Within r2SCAN with HSE06 band edges, substitutional praseodymium on the yttrium site in KBaYSi2O7 in P21/c, #14 is found to have a zero-phonon line energy E_ZPL for capture of an electron by the defect with charge +1 of 5.59 eV, a lattice reorganization energy λ (e⁻ capture, initial q = +1) of 1.38 eV, a mean phonon energy ħω for electron capture at q = +1 of 66 meV, a lower-bound Huang-Rhys factor for capture of an electron by the defect with charge +1 of 20.8, a classical barrier height Eb for radiationless electron capture at defect charge +1 of 3.21 eV and a peak emission energy Eem for electron capture at charge +1 (if radiative) of 4.21 eV. Within r2SCAN with HSE06 band edges, interstitial oxygen in berlinite (aluminium phosphate) is found to have a 0–0 transition energy for hole capture starting from charge state -1 of 3.94 eV, a structural relaxation energy after a defect of charge -1 captures a hole of 2.79 eV, a luminescence band maximum for radiative capture of a hole by the defect with charge -1 of 1.15 eV and an emission FWHM at room temperature for hole capture in charge state -1 of 0.95 eV. Interstitial arsenic in chalcopyrite cadmium silicon arsenide was studied in r2SCAN with HSE06 band edges, where its 0–0 transition energy for hole capture starting from charge state 0 equals 0.83 eV and its structural relaxation energy after a defect of charge 0 captures a hole equals 0.50 eV. Within r2SCAN with HSE06 band edges, substitutional carbon on the oxygen site in rock-salt strontia (remark: further charges may be stable) is found to have a zero-phonon line energy E_ZPL for capture of an electron by the defect with charge +4 of 2.48 eV, a lattice reorganization energy λ (e⁻ capture, initial q = +4) of 1.39 eV, a peak emission energy Eem for electron capture at charge +4 (if radiative) of 1.08 eV and an emission linewidth at room temperature for electron capture by the +4 charge state of 0.67 eV.